r²SCAN ΔSCF on HSE06 geometries predicts that a Hf atom (bonded to 6 O at 2.04 to 2.21 Å; 2.1 Å from the defect's centre; 4.0 Å into the orthorhombic Hf0.5Zr0.5O2 from the interface) at an O vacancy (charge 0; 4.5 Å into the orthorhombic Hf0.5Zr0.5O2 from the interface) in a stack of layer of (100)-oriented o-Hf0.5Zr0.5O2 with an amorphous SiO2 underlayer (remark: atoms' shifts narrowly missed their lab check; one small model of the interface; the alloy is an ordered stand-in; the frozen core made Hf's shifts 21% too large in test molecules) has a core-level Hf 4f binding-energy shift (relative to the same atom without the defect) of -0.57 eV. scalar-relativistic MP2 gives a pair of neutral Lu and Re atoms in vacuum (lowest-lying state found, unrestricted orbitals) (remark: unlike r2SCAN's) a net number of unpaired spins (0.4 Å apart) of 0.00. r²SCAN with HSE06 band edges gives Rh substituting for Ce in fluorite CeO2 (remark: a further charge may be stable) a lowest stable charge of -3 e. DFT-r2SCAN predicts that an interstitial W atom in rhombohedral TiBaO3 (remark: the guest may have taken a host atom's site; this charge state isn't settled) has a distance from the W atom to its nearest neighbour, O (charge +6) of 1.83 Å, a distance from the W atom to its nearest neighbour, O (charge +5) of 1.84 Å, a distance from the W atom to its nearest neighbour, O (charge +3) of 1.88 Å and a distance from the W atom to its nearest neighbour, O (charge +2) of 1.89 Å. DFT-HSE06 predicts that P-vacancy defect near the interface of a pseudomorphically strained In0.5Ga0.5As epilayer on InP(001) (8.2 Å into the InP from interface 1, site bonded to 4 In) (remark: one site in one model) has a net spin moment (charge state -1) of 0.00 μB and a shortest distance across the vacancy, In-In (charge state -1) of 3.08 Å. rev-vdW-DF2 gives outward diffusion of F at the Al-terminated NiAl(100) surface (the most weakly bound atom of an adsorbed layer of 4.5 F atoms/nm² (3 per cell), with the others left on the surface, from its most stable site up to 2.15 Å deep to that on the surface) (remark: not checked against measurements; metastable, as a structure with another adatom moved lies lower; a lower minimum on the inner side makes the barrier from there higher; the saddle leads to a state with another adatom moved) an overall barrier (without zero-point energy) of 0.68 eV, a zero-point correction to the barrier of -0.03 eV and a rate prefactor (300 °C) of 8.4e+12 s⁻¹. optB86b-vdW on r²SCAN geometries gives Pd diffusion by exchange with a vacancy in Al3Ru2 (space group I4/mmm, #139) (on the Ru sublattice, in a pair with one Ru vacancy) (remark: not checked against measurements) a solute-vacancy binding energy (positive if they attract) of 0.17 eV. G0W0@ωB97X-D3(BJ)//ωB97X-D3(BJ) gives gaseous TeCl(NEtMe) (name: chloro(ethylmethylamido)tellurium) (remark: not checked against measurements) a binding energy of occupied level 8 (counted from the highest, with levels of like energy grouped) of 13.4 eV, a binding energy of occupied level 9 (counted from the highest, with levels of like energy grouped) of 14.3 eV, a binding energy of occupied level 10 (counted from the highest, with levels of like energy grouped) of 15.3 eV, a binding energy of occupied level 11 (counted from the highest, with levels of like energy grouped) of 16.1 eV, a binding energy of occupied level 12 (counted from the highest, with levels of like energy grouped) of 16.2 eV and a binding energy of occupied level 13 (counted from the highest, with levels of like energy grouped) of 18.7 eV. r²SCAN on r²SCAN+rVV10 geometries predicts that intact adsorbed H2S on monoclinic HfO2(-111) fluorinated to 18.3 F atoms/nm² (adsorbed at an areal density of 0.76/nm²) (remark: the surface is metastable, as it has a lower form; a bond of the surface opens) has a shift of the vacuum level by the adsorbate (relative to the adsorbate-free surface) of -0.30 eV. r²SCAN ΔSCF on HSE06 geometries gives an O atom (bonded to 3 Al at 1.82 to 1.97 Å; 3.2 Å from the defect's centre; 2.3 Å into the amorphous Al2O3 from the interface) at an O vacancy with added Cl (charge +1; 2.1 Å into the amorphous Al2O3 from the interface) in a stack of amorphous Al2O3 on bixbyite In2O3(001) (remark: atoms' shifts narrowly missed their lab check; one small model of the interface; includes a wider rearrangement of the stack) a core-level O 1s binding-energy shift (relative to the same atom without the defect) of 0.52 eV. r²SCAN+rVV10 predicts that a Si atom (in Cl3Si; bonded to 3 Cl, and to O of the surface) of the adsorbed product of the step Si2Cl6 → SiCl3* + SiCl3* (SiCl3 = trichlorosilyl) on TiO2(110) (rutile, clean surface) (adsorbed at an areal density of 0.87/nm²) (remark: the product may have lower forms) has a shortest bond length Si-Cl of 2.01 Å, a longest bond length Si-Cl of 2.11 Å, a bond length Si-O (to the surface) of 1.62 Å and a height above the adsorbate-free surface's top heavy atom of 1.6 Å. rev-vdW-DF2//r²SCAN+rVV10 gives the removal of one surface atom as ZrCl(g) on initially bare ZrN(100), after replacing 1.2 N per nm² by 3 Cl each (0.84 nm² cell) (remark: not checked against measurements; an upper bound) a removal energy (at the easiest site found, with any ligands taken from the surface) of 8.62 eV. a mean-field microkinetic model on optB88-vdW//rev-vdW-DF2 (worse than guessing on published processes) predicts that the thermal Ir ALD process (precursor: Ir(C2H4)2(C5H5), reactants: O3 then H2, substrate: Ir(100)) (doses: 10 Pa for 2 s then 100 Pa for 10 s then 100 Pa for 10 s, with 5 s purges) (remark: this model missed its lab check; the model has no sink for the precursor's carbon, so any that stays limits growth; etching; that may be false, as this functional puts deposition too far uphill; the outcome rests on a by-product's vapour pressure, which is very unsure; etching may be this functional's error) has a net Ir growth per cycle (400 °C) of -0.58 atoms/nm². LAK on r²SCAN geometries gives a Ga atom (bonded to 4 O; 2.39 Å from the defect) at interstitial H (charge -1; as a hydroxyl; nearest metals Zn at 2.2 Å, Zn at 2.4 Å, Ga at 2.4 Å, Zn at 2.7 Å and Zn at 2.8 Å) in amorphous multicomponent oxide with In, Ga and Zn cations in a mole ratio of 1:3:6 (remark: such values missed their lab check; a learned potential made the glass; metals trap two of the electrons, and in HSE06 such forms are almost never as stable as charge +1; includes a lasting rearrangement of the glass) a quadrupole coupling C_Q of ⁷¹Ga of 18.3 MHz. r²SCAN+rVV10 with HSE06 band edges + a polaron self-interaction correction predicts that Cu substituting for Al in Al2SbAs (space group P-4m2, #115) (ordered alloy, elemental reference states for all atomic chemical potentials) (remark: not checked against measurements) has a formation energy with Fermi level in mid gap of 1.89 eV and a most stable charge with Fermi level in mid gap of -1 e. DFT-r2SCAN gives a F–Al defect pair (F_i–Al_Ge) in Ge-I (at the measured lattice, charge -2, C3v symmetry, local vibrational mode: the highest of 2, mainly a stretch of Al-F) a harmonic wavenumber of 515 cm-1 and a harmonic wavenumber (64-site cell, one k-point) of 539 cm-1.